DFT results

Ca6ZrS8 in Fm-3m, No. 225, (311) facet
functional: DFT-r2SCAN
γ_surf: 0.9 J/m²

CaAgSb in Pnma, No. 62, (210) facet
functional: DFT-r2SCAN
γ_surf: 0.6 J/m²

LaPd3H6 in R3, (10-14) surface
functional: r²SCAN+rVV10
γ_surf: 0.8 J/m²

Ti3GaC2 MAX phase, (0001) facet
functional: DFT-r2SCAN
γ_surf: 2.2 J/m²

ZrTi3N in Cmcm, No. 63, (011) facet
functional: DFT-r2SCAN
γ_surf: 1.9 J/m²

CuNpTe2 in P21/c, No. 14, (11-1) facet
functional: DFT-r2SCAN
γ_surf: 0.3 J/m²

Mg2Si2As3P in C2, No. 5, (11-1) facet
functional: DFT-r2SCAN
γ_surf: 0.8 J/m²

strontium hexagallate (SrGa12O19) in P63/mmc, No. 194, (10-12) facet
functional: r²SCAN+rVV10
γ_surf: 1.7 J/m²

Th2Cu7Al3 in P2/m, (10-2) surface
functional: DFT-r2SCAN
γ_surf: 1.7 J/m²

In3SnI5 in P212121, No. 19, (100) facet
functional: r²SCAN+rVV10
γ_surf: 0.2 J/m²

Sc6Ni16Si7 in Fm-3m, No. 225, (110) facet
functional: DFT-r2SCAN
γ_surf: 2.0 J/m²

Ho2Mo2C3 in C2/m, No. 12, (10-1) facet
functional: DFT-r2SCAN
γ_surf: 2.2 J/m²

Zr5MnSb2 in I4/mcm, (210) surface
functional: DFT-r2SCAN
remark: perhaps lowered by a distortion
γ_surf: 1.5 J/m²

KScMo2O8 in P-3m1, (0001) surface
functional: r²SCAN+rVV10
γ_surf: 0.3 J/m²

calcium monoaluminate (CaAl2O4) in P21/m, No. 11, (010) facet
functional: r²SCAN+rVV10
γ_surf: 1.3 J/m²

BaCu2O2 in I41/amd, No. 141, (001) facet
functional: DFT-r2SCAN
γ_surf: 0.8 J/m²

NaBa3O2 in P21/m, No. 11, (10-2) facet
functional: DFT-r2SCAN
γ_surf: 0.2 J/m²

MgIrBr6 in C2, No. 5, (111) facet
functional: DFT-r2SCAN
γ_surf: 0.1 J/m²

Cu6ZnFe2Sn3S12 in I-4, No. 82, (110) facet
functional: DFT-r2SCAN
remark: may be polar
γ_surf: 0.5 J/m²

Pt4Si in P4/nmm, No. 129, (112) facet
functional: r²SCAN+rVV10
γ_surf: 2.1 J/m²

monazite terbium(III) phosphate, (031) facet
functional: DFT-r2SCAN
γ_surf: 0.8 J/m²

fluorite-type strontium dichloride in Fm-3m, No. 225, (110) facet
functional: DFT-r2SCAN
γ_surf: 0.3 J/m²

SrIn2As2 in P2/m, No. 10, (210) facet
functional: DFT-r2SCAN
γ_surf: 0.5 J/m²

ScHf2N3 in P-3m1, No. 164, (10-13) facet
functional: DFT-r2SCAN
γ_surf: 2.0 J/m²